| Compound | System | Functional | Remark | Result |
|---|---|---|---|---|
| nickel interstitial in amorphous La2Hf2O7 | q = +1, mean over supercells | DFT-r2SCAN | a learned potential made the glass | Bader charge of Ni at the transition state of migration 0.71 e; saddle-point net spin moment for migration 1 Bohr magnetons; nearest-neighbor distance of Ni at the transition state of migration 1.86 Å; E_strain(TS) of the amorphous host, migration 1.37 eV |
| one Ni interstitial in phosphorus-doped silica glass with one P per eight Si | charge 0 e, most stable site in each amorphous cell, cell-averaged | DFT-r2SCAN | the glass is a bond-switching model | Bader charge of Ni 0.72 e; net spin moment 0.7 Bohr magnetons |